crystal & space group & case & theory & remark & result \\
\hline
GaCo$_2$Fe & Fm$\bar{3}$m & lead on the cobalt site, 1 in 16 & PBEsol & - & density of states within about 0.4 eV of the Fermi level 0.648 states/eV per atom; spin polarisation near the Fermi level -38.36 %; net spin moment of the cell 40.3 μB; largest spin moment on one atom 2.811 μB \\
SnSc$_4$C$_2$Se & P$\bar{6}$m2 & neutral tin antisite on the selenium site, 32-atom cell & OFR2 & - & density of states within about 0.4 eV of the Fermi level 0.285 states/eV per atom \\
MgCaK$_2$As$_2$ & P$\bar{4}$m2 & selenium on the arsenic site, 1 in 8 & HSE06 & - & calculated widest gap near the Fermi level 1.589 eV; calculated gap between filled and empty levels 0.000 eV \\
PtCoGe$_4$(11$\bar{2}$0) & R$\bar{3}$m & 6.1 Å film & HSE06 & - & work function 4.72 eV \\
RbPS$_3$(110) & Immm & 16.1 Å film & r2SCAN+D3(BJ) & - & calculated band gap 2.16 eV \\
CuPt$_3$Co$_2$ & P4/mmm & - & PBEsol & - & density of states within about 0.2 eV of the Fermi level 0.871 states/eV per atom; spin polarisation near the Fermi level -52.53 %; shear modulus (Hill average) 108.2 GPa; Young's modulus (Hill average) 282.6 GPa; elastic constant C11 438.8 GPa; elastic constant C12 115.5 GPa \\
RuAsO4 & I41md & H substituting for O (next to 2 As and 1 Ru), 1 in 16 & r²SCAN & - & lattice constant a 6.376 Å; lattice constant c 6.020 Å; mean distance from the doped site to its 3 nearest neighbours 1.993 Å; change in volume per atom 1.087 % \\
ZnAl2Te4 & P-42m & In substituting for Zn, 1 in 4 & HISS & doubtful & net spin moment of the cell 0.500 μB; largest spin moment on one atom 0.130 μB \\
Cs2Mg2Zn6As3P3 & C2 & - & r2SCAN-L & doubtful: it includes the strain energy of another functional's geometry & formation energy -0.49 eV/atom \\
RuLa$_6$Te$_5$(010) & C2/m & 13.4 Å film & r²SCAN & - & surface energy 0.57 J/m2 \\
SnGeSe$_2$S$_2$ & P1 & - & r2SCAN+D3(BJ) & - & calculated band gap 1.89 eV \\
TaTi$_8$(110) & I4/mmm & 18.4 Å film & PBEsol & - & surface energy 1.78 J/m2 \\